1. RePt3O6 (Cmmm): HSE06 hybrid DFT wavenumber of the lowest-lying optical phonon at the Brillouin zone centre (negative if imaginary) 137.5 cm-1
2. KCd2InS4 (I-42m): r2SCAN meta-GGA (remark: doubtful: it relaxed to a cell whose proportions differ from the given one's by over 8%) wavenumber of the lowest-lying optical phonon at the Brillouin zone centre (negative if imaginary) 54.15 cm-1
3. HfZr3Ti3Ga (P3m1): PET-MAD-S 1.6 (machine-learned potential) wavenumber of the lowest-lying optical phonon at the Brillouin zone centre (negative if imaginary) 41.24 cm-1
4. C4H10N2S4 (P21/c), at 8 GPa: PET-OMAD-S+D3(BJ) (machine-learned potential) wavenumber of the lowest-lying optical phonon at the Brillouin zone centre (negative if imaginary) 50.22 cm-1
5. Sc3Ir2Zn (P4/mmm): PET-OMat-S (machine-learned potential) wavenumber of the lowest-lying optical phonon at the Brillouin zone centre (negative if imaginary) 84.50 cm-1
6. CsTaSb2O8 (C2/m): SevenNet-l3i5+D3(BJ) (machine-learned potential) wavenumber of the lowest-lying optical phonon at the Brillouin zone centre (negative if imaginary) 39.21 cm-1
7. YAg3Al2 (Cmmm): PET-OMat-S (machine-learned potential) wavenumber of the lowest-lying optical phonon at the Brillouin zone centre (negative if imaginary) 47.80 cm-1
8. In3Au2Co2Sb3 (P3m1): PET-OMat-S (machine-learned potential) wavenumber of the lowest-lying optical phonon at the Brillouin zone centre (negative if imaginary) 35.37 cm-1
9. LaNiO6Cl (P312): GGA-PBEsol (remark: not the ground state) wavenumber of the lowest-lying optical phonon at the Brillouin zone centre (negative if imaginary) 121.8 cm-1
10. Ir4Al5Ge (Cmmm): PET-OMAD-S (machine-learned potential) wavenumber of the lowest-lying optical phonon at the Brillouin zone centre (negative if imaginary) -36.03 cm-1
11. Cd2Zn3Ga3 (R32): r2SCAN meta-GGA wavenumber of the lowest-lying optical phonon at the Brillouin zone centre (negative if imaginary) 24.50 cm-1
12. Hf4Fe3Rh (P4/mmm): r2SCAN meta-GGA wavenumber of the lowest-lying optical phonon at the Brillouin zone centre (negative if imaginary) 54.70 cm-1
13. C2H2N6O4 (P21/c), at 1.5 GPa: r²SCAN+D3(BJ) wavenumber of the lowest-lying optical phonon at the Brillouin zone centre (negative if imaginary) 46.54 cm-1
14. Mo3RhPt2 (P3m1): MACE-MPA-0 (machine-learned potential) wavenumber of the lowest-lying optical phonon at the Brillouin zone centre (negative if imaginary) -55.37 cm-1
15. NpRu2Ge2 (I4/mmm): SevenNet-l3i5 (machine-learned potential) wavenumber of the lowest-lying optical phonon at the Brillouin zone centre (negative if imaginary) -53.21 cm-1
16. Mn2PtCu8 (C2/m): PET-OMat-S (machine-learned potential) (remark: not the ground state) wavenumber of the lowest-lying optical phonon at the Brillouin zone centre (negative if imaginary) 94.42 cm-1
17. zinc tin nitride (P21/c): SevenNet-0+D3(BJ) (machine-learned potential) wavenumber of the lowest-lying optical phonon at the Brillouin zone centre (negative if imaginary) 72.21 cm-1
18. PdIr3GeSi3 (R3): PET-OMat-S (machine-learned potential) wavenumber of the lowest-lying optical phonon at the Brillouin zone centre (negative if imaginary) 76.99 cm-1
19. FePd5 (Cmmm): EAM (force field) wavenumber of the lowest-lying optical phonon at the Brillouin zone centre (negative if imaginary) 117.3 cm-1
20. Ca2Ag5Al2 (P4/mmm): optPBE-vdW wavenumber of the lowest-lying optical phonon at the Brillouin zone centre (negative if imaginary) 31.76 cm-1
21. ScAsS (P4/nmm): PET-OMat-S (machine-learned potential) wavenumber of the lowest-lying optical phonon at the Brillouin zone centre (negative if imaginary) 81.80 cm-1
22. Sr3Sc2TiO9 (P-3m1): SevenNet-0 (machine-learned potential) wavenumber of the lowest-lying optical phonon at the Brillouin zone centre (negative if imaginary) -83.63 cm-1
23. MgCdZn4Se6 (Cm): MACE-MPA-0 (machine-learned potential) wavenumber of the lowest-lying optical phonon at the Brillouin zone centre (negative if imaginary) 47.25 cm-1
24. Ta4Ni (I4/m): SevenNet-0 (machine-learned potential) (remark: doubtful: it relaxed to a cell whose proportions differ from the given one's by over 8%) wavenumber of the lowest-lying optical phonon at the Brillouin zone centre (negative if imaginary) 65.19 cm-1